According to PBEsol, cubic cesium hexafluoroaluminate (-1% uniaxial strain along [111]) has a static dielectric constant of 12.1.
According to PBEsol, InVC2 (R3m) (+4.5% biaxial strain in the (11-20) plane) has a volume of 14.3 Å³/atom.
According to GW (G0W0@PBE), In2AsP (P-4m2, tetragonal) (-1.2% biaxial strain in the (001) plane) has a calculated band gap of 0.62 eV.
At the PBE level, BaPbTi2O6 (Pmm2, orthorhombic) (remark: doubtful) shows a hole mass (harmonic mean over directions) of 1.446 m_e.
At the PBE+D3(BJ) level, antimony trisulfide (Sb2S3) (R-3m, rhombohedral) (-0.5% biaxial strain in the (0001) plane) shows a lattice constant a of 3.859 Å, a lattice constant c of 27.31 Å, a density of 4.804 g/cm³, a mean distance to the nearest neighbour of 2.701 Å, a shortest distance from Sb to its first shell of neighbours of 2.660 Å and a longest distance from Sb to its first shell of neighbours of 2.864 Å. In experiments on unstrained Sb2S3 (black, Pnma), the density is 4.6 g/cm³ (298 K).
According to PBE+D3, monoclinic indium germanate has a hole mass (harmonic mean over directions) of 1.232 m_e.
At the LDA level, In3AlN4 (Pm, monoclinic) shows an electron effective mass of 0.07 m_e.
According to TPSS, nickel (Ni) (no spin) (remark: doubtful: it includes the strain energy of another functional's geometry) has an energy relative to the ferromagnetic start of 63.81 meV per Ni atom.
According to PBE+D3(BJ), CuAu-ordered GaAlN2 (P-4m2, tetragonal) has a volume of 11.0 Å³/atom.
According to SevenNet-0 (machine-learned potential), Ti2NF2Br (Pmmm, orthorhombic) has a formation energy of -2.20 eV/atom.
At the rev-vdW-DF2 level, NbBiCl (P3m1) shows a volume of 23.4 Å³/atom.
According to r2SCAN, YInAl2As4 (P4/mmm, tetragonal) has a volume of 21.5 Å³/atom.
According to PBE, VNbS4 (Cmmm) (at 2 GPa) has a density of states within about 0.2 eV of the Fermi level of 0.640 states/eV per atom.
According to LDA, HfWN (P31m) (+0.8% biaxial strain in the (11-20) plane) has a density of states within about 0.2 eV of the Fermi level of 0.295 states/eV per atom, an energy relative to the unstrained cell of 2.760 meV/atom and a mean in-plane stress, positive in tension of 4.341 GPa.
At the GFN1-xTB (tight binding) level, GaB3N2P2 (Imm2, orthorhombic) (+1.6% biaxial strain in the (010) plane, other dimensions held) (remark: without LO-TO splitting) shows a highest zone-center phonon of 1176 cm-1.
According to PBE, Li2Fe3TeO8 (P6_3mc, hexagonal) has a volume of 10.8 Å³/atom.